First-principles data

1. TlTaS<sub>3</sub>(010) surface (Pnma, no. 62), slab thickness = 5.2 Å: PET-OMat-S (machine-learned potential) surface energy 0.27 J/m2
2. Sc4InN5 (I4/mmm), (110) surface, 9.0 Å film: WC (remark: doubtful: it includes the strain energy of another functional's geometry) surface energy 1.29 J/m2